Calculated properties

At the r2SCAN+rVV10 level, CsNaO [R-3m, #166] shows a density of 4.24 g/cc and an E<sub>coh</sub> of 2.86 eV per atom.
At the r2SCAN+rVV10 level, Sr<sub>2</sub>C<sub>6</sub>(CO<sub>3</sub>)Cl<sub>2</sub> [Amm2, #38] shows a density of 2.83 g/cc, an E<sub>compound</sub> − E<sub>competing</sub> phases of 70 meV per atom and an E<sub>coh</sub> of 6.39 eV per atom.
At the r²SCAN level, rock-salt LuBi [Fm-3m] shows a density of 10.69 g/cc, an E<sub>coh</sub> of 4.22 eV per atom and an electronic density of states at the Fermi level N(E<sub>F</sub>) of 0.111 per eV per atom.
According to r2SCAN+D3, Li<sub>3</sub>VO<sub>4</sub> [I-42m, #121] has a density of 2.74 g/cc and an E<sub>compound</sub> − E<sub>competing</sub> phases of 17 meV per atom.
According to r²SCAN, NaLaNi<sub>2</sub>O<sub>6</sub> [P3m1, #156] has a density of 5.39 g/cc, an E<sub>compound</sub> − E<sub>competing</sub> phases of 46 meV per atom and an E<sub>coh</sub> of 4.91 eV per atom.
According to r2SCAN+U, Ni3IrO6 [R3] has a density of 7.69 g/cc and an E<sub>compound</sub> − E<sub>competing</sub> phases of 24 meV per atom.
At the r2SCAN+U+rVV10 level, NaMnBr<sub>3</sub> [R3c, #161] shows a density of 3.94 g/cc and an E<sub>compound</sub> − E<sub>competing</sub> phases of 41 meV per atom.
At the r2SCAN+U level, LiSbSiO4 [P1] shows a density of 3.95 g/cc and an E<sub>compound</sub> − E<sub>competing</sub> phases of 36 meV per atom.
At the r2SCAN+rVV10 level, RbLiLu<sub>2</sub>S<sub>4</sub> [R-3m, #166] shows a density of 5.31 g/cc, an E<sub>compound</sub> − E<sub>competing</sub> phases of 7 meV per atom and an E<sub>coh</sub> of 5.10 eV per atom.
At the GGA-PBE level, Fe<sub>2</sub>CoIr [Fm-3m, #225] shows a density of 11.81 g/cc, an E<sub>compound</sub> − E<sub>competing</sub> phases of 77 meV per atom, an E<sub>coh</sub> of 5.55 eV per atom and an electronic density of states at the Fermi level N(E<sub>F</sub>) of 1.00 per eV per atom.
At the r²SCAN level, Cs<sub>4</sub>MgBi<sub>2</sub> [R-3m, #166] shows a density of 3.87 g/cc, an E<sub>compound</sub> − E<sub>competing</sub> phases of 38 meV per atom and an E<sub>coh</sub> of 1.80 eV per atom.
At the HSE level, KHgAs [P6<sub>3</sub>/mmc, #194] shows a density of 5.71 g/cc and an E<sub>compound</sub> − E<sub>competing</sub> phases of -61 meV per atom.
According to r2SCAN+U, CoO<sub>2</sub> [I-42d, #122] has a density of 2.64 g/cc and an E<sub>compound</sub> − E<sub>competing</sub> phases of 382 meV per atom.
According to rev-vdW-DF2, SBr<sub>2</sub> [Cc, #9] has a density of 3.62 g/cc and an E<sub>compound</sub> − E<sub>competing</sub> phases of 115 meV per atom.
According to r²SCAN, SrCa<sub>3</sub>Mg<sub>2</sub>P<sub>4</sub> [P2<sub>1</sub>, #4] has a density of 2.62 g/cc, an E<sub>compound</sub> − E<sub>competing</sub> phases of 55 meV per atom and an E<sub>coh</sub> of 3.70 eV per atom.
At the r²SCAN level, MgTiV<sub>2</sub>N<sub>4</sub> [Pnnm, #58] shows a density of 5.37 g/cc, an E<sub>compound</sub> − E<sub>competing</sub> phases of 14 meV per atom, an E<sub>coh</sub> of 5.81 eV per atom and an electronic density of states at the Fermi level N(E<sub>F</sub>) of 0.03 per eV per atom.
Measurements on Cu2ZnSiTe4 (stannite, I-42m) find a density of 5.77 g/cm³ (300 K, X-ray). According to r²SCAN, kesterite Cu<sub>2</sub>ZnSiTe<sub>4</sub> has a density of 5.71 g/cc, an E<sub>compound</sub> − E<sub>competing</sub> phases of 6 meV per atom and an E<sub>coh</sub> of 3.11 eV per atom.
At the r²SCAN level, NiAl<sub>2</sub> [Fm-3m, #225] shows a density of 4.18 g/cc, an E<sub>coh</sub> of 4.39 eV per atom and an electronic density of states at the Fermi level N(E<sub>F</sub>) of 0.415 per eV per atom.
According to r²SCAN, Ti<sub>5</sub>Mo<sub>2</sub>C<sub>3</sub>N<sub>4</sub> [R-3m, #166] has a density of 6.37 g/cc, an E<sub>compound</sub> − E<sub>competing</sub> phases of 19 meV per atom, an E<sub>coh</sub> of 6.77 eV per atom and an electronic density of states at the Fermi level N(E<sub>F</sub>) of 0.29 per eV per atom.
According to r²SCAN, KCrSi<sub>3</sub>O<sub>8</sub> [Cm, #8] has a density of 4.10 g/cc, an E<sub>compound</sub> − E<sub>competing</sub> phases of 108 meV per atom and an E<sub>coh</sub> of 5.87 eV per atom.
At the r2SCAN+U level, Ac<sub>2</sub>MnFeO<sub>6</sub> [I4/m, #87] shows a density of 8.66 g/cc and an E<sub>compound</sub> − E<sub>competing</sub> phases of 24 meV per atom.
At the r²SCAN level, RbMnO<sub>2</sub> [P-4, #81] shows a density of 4.31 g/cc, an E<sub>coh</sub> of 4.26 eV per atom and an electronic density of states at the Fermi level N(E<sub>F</sub>) of 0.21 per eV per atom.
According to GGA-PBE, BiTaO3S [P21/m] has a density of 7.36 g/cc, an E<sub>compound</sub> − E<sub>competing</sub> phases of 53 meV per atom and an E<sub>coh</sub> of 5.74 eV per atom.
At the r²SCAN level, Ba<sub>4</sub>P<sub>2</sub>O [I4/mmm, #139] shows a density of 4.68 g/cc and an E<sub>coh</sub> of 4.21 eV per atom.
At the r²SCAN level, double perovskite Ca<sub>2</sub>FeOsO<sub>6</sub> [P2<sub>1</sub>/c, #14] shows a density of 6.18 g/cc, an E<sub>compound</sub> − E<sub>competing</sub> phases of -38 meV per atom and an E<sub>coh</sub> of 5.64 eV per atom.
According to r2SCAN+rVV10, KLuZnSe<sub>3</sub> [Cmcm, #63] has a density of 5.51 g/cc, an E<sub>compound</sub> − E<sub>competing</sub> phases of 15 meV per atom and an E<sub>coh</sub> of 4.14 eV per atom.
According to r²SCAN, Li<sub>5</sub>Mn<sub>6</sub>N<sub>6</sub> [C2/m, #12] has a density of 3.94 g/cc, an E<sub>coh</sub> of 3.84 eV per atom and an electronic density of states at the Fermi level N(E<sub>F</sub>) of 0.144 per eV per atom.
According to r²SCAN, RbKTe [P6<sub>3</sub>/mmc, #194] has a density of 3.50 g/cc, an E<sub>compound</sub> − E<sub>competing</sub> phases of 26 meV per atom and an E<sub>coh</sub> of 2.49 eV per atom.
According to r²SCAN, HfCo<sub>3</sub>Si<sub>2</sub> [P6/mmm, #191] has a density of 9.18 g/cc, an E<sub>compound</sub> − E<sub>competing</sub> phases of 42 meV per atom, an E<sub>coh</sub> of 5.54 eV per atom and an electronic density of states at the Fermi level N(E<sub>F</sub>) of 0.42 per eV per atom.
According to r2SCAN+rVV10, SrMn<sub>4</sub>As<sub>2</sub>Te<sub>2</sub> [I4/mmm, #139] has a density of 5.39 g/cc, an E<sub>compound</sub> − E<sub>competing</sub> phases of 54 meV per atom and an E<sub>coh</sub> of 3.74 eV per atom.
At the r2SCAN+U level, Sr<sub>2</sub>CrSbO<sub>6</sub> [C2/m, #12] shows a density of 6.03 g/cc and an E<sub>compound</sub> − E<sub>competing</sub> phases of -35 meV per atom.
According to LDA, La<sub>2</sub>GaGe<sub>2</sub> [Amm2, #38] has a density of 7.02 g/cc and an electronic density of states at the Fermi level N(E<sub>F</sub>) of 0.70 per eV per atom.